First-principles data

baddeleyite (zirconia), (F_O–F_i) defect complex, charge -1, spin 1/2, on the O site with 3 Zr at a mean 2.09 Å, about C1 symmetry, nucleus: Zr with 6 O at 2.03 to 2.30 Å and 1 F at 2.34 Å, 3.42 Å from the atom with the most spin by DD-PBE0 on HSE06 geometries (remark: not checked against measurements) => e²qQ/h (⁹¹Zr) -42.9 MHz